First-principles data

gas-phase GaF₃ + Si₂H₆ silylation product complex before separation into Ga(SiH₃)F₂ and SiH₃F, calculated as a singlet by ωB97X-D3(BJ) -> distance between the Ga and F atoms whose bond is broken in the reaction 2.17 angstrom, Mayer bond order of the Ga–F bond broken in the reaction 0.21, distance between the two Si atoms of the breaking bond 5.09 angstrom, MBO(Si–Si), bond broken by the reaction 0.00, d(Ga–Si) for the bond formed by the reaction 2.37 angstrom, Mayer bond index of the Ga-Si bond that the reaction creates 0.96
homogeneous gas reaction GaF₃ + CH₃ → GaF₂ + CH₃F (abstraction route) by ωB97X-D3(BJ) -> d(Ga-F) for the reacting bond of reactant 1 1.73 angstrom, MBO of the reacting Ga–F bond in reactant 1 1.06, Hirshfeld charge q_Ga in reactant 1 0.83 e